First-principles data

Task: estimate the EDIP (force field) result for 21R-SiC [R3m] (+3.6% biaxial strain in the (0001) plane, other dimensions held).
Answer: energy relative to the unstrained cell 46.63 meV/atom and mean in-plane stress, positive in tension 19.18 GPa

Task: estimate the PBEsol result for Na2OsBr6 [Fm-3m, No. 225].
Answer: lowest optical phonon at the zone centre (negative if imaginary) -58.85 cm⁻¹